First-principles data

Calculations on In3AlO6 in P-6m2 (-0.8% uniaxial strain along [11-20]) with HSE06 hybrid DFT yield a theoretical band gap of 2.79 eV.

With HSE06 hybrid DFT, we obtain for BaSrCd4N4 in C2/m a theoretical band gap of 0.56 eV.

With HISS, we obtain for V2Al in Cmcm, #63 (at p = 9 GPa) a theoretical band gap of 0.00 eV.

Calculations on LaPtAlSi2 in I4mm, #107 with HSE06 hybrid DFT yield a theoretical band gap of 0.00 eV.

Calculations on MoSbBi in I4/mmm, #139 ((001) plane strained biaxially by +1%) with rVV10 yield a theoretical band gap of 0.00 eV.

With GGA-PBEsol, we obtain for LiH2PO3S in Cm, #8 a theoretical band gap of 4.43 eV.

Calculations on Mg2ZnO3 in P4/nmm, #129 (ε_[100] = +1.5%, uniaxial) with HSE06 hybrid DFT yield a theoretical band gap of 4.11 eV.

Calculations on spinel zinc gallate in Fd-3m, #227 with LMBJ yield a theoretical band gap of 4.79 eV.

With r2SCAN+rVV10, we obtain for ScHf2Zr2 in C2/m, #12 a theoretical band gap of 0.00 eV.

Calculations on BaTiPb2O6 in P4mm, #99 with DFT-LDA (remark: doubtful: the gap is so narrow that the bands may be crossed or inverted) yield a theoretical band gap of 0.08 eV.

With r2SCAN meta-GGA, we obtain for La6SbAs2Te3 in C2/m, #12 a theoretical band gap of 0.00 eV.

Calculations on Rh2O3(II)-type gallium oxide (uniaxial strain ∥ [001]: +2%, transverse dimensions constant) with evGW0@PBEsol yield a theoretical band gap of 4.26 eV. When unstrained Ga2O3 (monoclinic, C2/m) is measured, the band gap is 4.9 eV.

With HSE06 hybrid DFT, we obtain for In7PAs6 in R3m (at 4 GPa) a theoretical band gap of 0.84 eV.

Calculations on zinc silicon arsenide (ZnSiAs2) in R3m, #160 (at p = 4.5 GPa) with HSE06 hybrid DFT yield a theoretical band gap of 0.00 eV. Experimentally, ZnSiAs2 (I-42d) at ambient pressure has a band gap of 1.74 eV.

With optB88-vdW, we obtain for Pb4SnSe3Te2 in R3m (remark: doubtful: the cells may differ in a second way, such as a distortion that only some of them made, so their differences needn't come from the stated change) a theoretical band gap of 0.44 eV.

With r2SCAN meta-GGA, we obtain for ordered Sc0.75Ga0.25N in Cmmm, #65 a theoretical band gap of 0.90 eV.

Calculations on ScMoN3 in Ama2, #40 ((100) plane strained biaxially by +1.5%) with rMS-RPBEl yield a theoretical band gap of 0.89 eV.

Calculations on Ga2AlAs3 in P-3m1, #164 with MS1 yield a theoretical band gap of 0.00 eV.

With SCAN, we obtain for FeSi2 in Fm-3m a theoretical band gap of 0.00 eV. In the lab, FeSi2 (β, Cmce) shows a band gap of 0.85 eV (direct, approximate).

With QSGW, we obtain for h-boron nitride in P6_3/mmc, #194 (ε_[1-100] = +0.75%, uniaxial) a theoretical band gap of 6.88 eV. Experiment gives unstrained BN (hexagonal, P63/mmc) a band gap of 6.4 eV (approximate).

With r2SCAN+SOC, we obtain for TiRh2In in Fm-3m, #225 a theoretical band gap of 0.00 eV.

Calculations on RhCu2Al3 in P-3m1 with rev-vdW-DF2 yield a theoretical band gap of 0.00 eV.

With HSE12, we obtain for MgCu2SiSSe3 in Cm, #8 a theoretical band gap of 2.60 eV.

With HSE06 hybrid DFT, we obtain for ordered Cs0.8K0.2F in I4, #79 a theoretical band gap of 7.32 eV.

Calculations on Cs2KIrO6 in Fm-3m with TASK yield a theoretical band gap of 1.00 eV.

With GGA-PBEsol, we obtain for NiCu3 in P4/mmm, #123 a theoretical band gap of 0.00 eV. Experimentally, Cu0.75Ni0.25 (alloy, Fm-3m) has a band gap of 0 eV (metallic, no gap).

Calculations on scheelite-type YVO4 in I41/a (+1% uniaxial strain along [001]) with PBE0 yield a theoretical band gap of 5.16 eV. In the lab, unstrained YVO4 (I41/amd) shows a band gap of 3.5 eV (host of activated phosphor).

With DFT-LDA, we obtain for MgAgAs-type TiPtGe (ε_[001] = -1%, uniaxial) a theoretical band gap of 0.84 eV.

With GW (G₀W₀@r2SCAN), we obtain for ordered Hf0.2Ti0.8S2 in C2/m, #12 ((001) plane strained biaxially by +1.6%) a theoretical band gap of 1.05 eV.

With PBEsol+DMFT, we obtain for Ta5Mo2 in I4/mmm, #139 a theoretical band gap of 0.00 eV.

Calculations on ordered In0.5Ga0.5As0.5Sb0.5 in P4mm, #99 with GGA-PBEsol yield a theoretical band gap of 0.00 eV.

Calculations on ordered LiMg0.5Hg0.5N in R3m, #160 with CAM-B3LYP yield a theoretical band gap of 3.25 eV.